Calculated properties

When interstitial K in zinc-blende ZnSe in F-43m is calculated with DD-RSH-CAM, the shortest K–Zn separation, defect charge +1 is 2.73 Å.